Computed values

When substitutional Sb on the Si site at the (4,2) single Shockley stacking fault on the (0001) plane in SiC [P6₃mc] (6H stacking, Zhdanov indices ordered towards the Si face, total charge +1 e) is calculated with DFT (r2SCAN), the Bader charge of Sb (on the site nearest the fault plane) is 1.77 e, the distance from Sb to its nearest atom (on the site nearest the fault plane) is 2.058 Å, the Bader charge of Sb (far from the fault) is 1.80 e and the distance from Sb to its nearest atom (far from the fault) is 2.057 Å.

When one Sb atom on free-standing monolayer 1H-MoTe2 with O in place of one Te of the upper face (where it lands from above) is calculated with r²SCAN+rVV10, the Bader charge of Sb is 0.11 e, the Hirshfeld moment of Sb is 2.42 μB, the net spin moment is 3 μB and the shortest Sb-O distance is 2.93 Å.